First-principles data

Calculations on a mercury sulfide(10-10) slab (P63mc) (d_slab = 10.8 Å) with PET-OMAD-S (machine-learned potential) yield a surface energy of 0.3 J/m².
Calculations on a Mg2CdO3(10-10) slab (P-3m1) (d_slab = 7.9 Å) with revPBE (remark: doubtful: it includes the strain energy of another functional's geometry) yield a surface energy of 2.2 J/m².
Calculations on a SnGeO4(001) slab (I41/a) (d_slab = 5.4 Å) with CHGNet 0.3.0 (machine-learned potential) yield a surface energy of 0.4 J/m².
Calculations on the (111) surface of In (Im-3m) (6.4 Å film) with GGA-PBE (remark: doubtful: it includes the strain energy of another functional's geometry) yield a surface energy of 0.3 J/m². In the lab, In (I4/mmm) shows a mean surface energy of 0.63 J/m² (generally measured just below the melting point).
Calculations on a LaNiSi(110) slab (I41md) (d_slab = 5.8 Å) with LDA yield a surface energy of 1.4 J/m².
Calculations on an alpha-alumina(10-11) slab (R-3c) (d_slab = 9.9 Å) with rigid-ion Morse (force field) yield a surface energy of 3.2 J/m². As measured, Al2O3 (R-3c) has a mean surface energy of 1 J/m² (from equilibrium with liquid nickel, sessile drop).
Calculations on the (010) surface of MoAl2 (Cmmm) (18.2 Å film) with LDA (remark: doubtful: it includes the strain energy of another functional's geometry) yield a surface energy of 2.2 J/m².
With MACE-MPA-0 (machine-learned potential), we obtain for a CoPd2Ni3(010) slab (Amm2) (d_slab = 5.6 Å) a surface energy of 1.9 J/m².
With optB86b-vdW, we obtain for a Ta4C5(001) slab (I4/m) (d_slab = 8.8 Å) (remark: doubtful: it includes the strain energy of another functional's geometry) a surface energy of 1.8 J/m².
With r²SCAN, we obtain for a HfSnO4(100) slab (Cmmm) (d_slab = 6.7 Å) a surface energy of 1.0 J/m².
With PBEsol+D3(BJ), we obtain for a GeSiO4(001) slab (P21) (d_slab = 21.4 Å) (remark: doubtful: it includes the strain energy of another functional's geometry) a surface energy of 1.7 J/m².
Calculations on a ZrTiSi2(010) slab (Pmc21) (d_slab = 5.2 Å) with PET-MAD-S 1.6 (machine-learned potential) yield a surface energy of 2.4 J/m².